Calculated properties

Crystal & Space group & System & Theory & Result \\
\hline
TiTaSi4 & Amm2 & neutral Ti-on-Ta antisite, 30-atom cell, from the pure elements & GGA-PBEsol & E$_f$ -1.02 eV \\
TaNbC & P3m1 & vanadium-on-niobium substitution, 16.7% V & GGA-PBEsol & cell parameter a 3.085 Å; lattice parameter c 4.905 Å; average of the 3 shortest interatomic distances from the doping site 2.076 Å; relative variation of the volume per atom -1.752 % \\
ordered W$_{0.5}$Mo$_{0.5}$S$_2$ & Pmma & - & PBE+D3(BJ) & volume per atom 17.3 Å3/atom \\
monoclinic cesium hydrogen sulfate & - & - & HSE06@PBE & calculated maximum gap around the Fermi energy 7.562 eV; calculated highest occupied to lowest unoccupied eigenvalue gap 7.562 eV \\
InGaAl2N4 & P3m1 & - & HSE06@PBE & calculated minimum direct band gap 2.315 eV \\
α-Ti & P63/mmc & neutral Ti vacancy, under +2.4% of biaxial strain in the (0001) plane, 36-atom cell & GGA-PBE & density of states within about 0.4 eV of the Fermi energy 1.324 states/eV per atom \\
TiPBr & P3m1 & - & rVV10 & volume per atom 22.5 Å3/atom \\
Hf$_2$CN & R-3m & - & r²SCAN & density of states within about 0.4 eV of the Fermi energy 0.204 states/eV per atom \\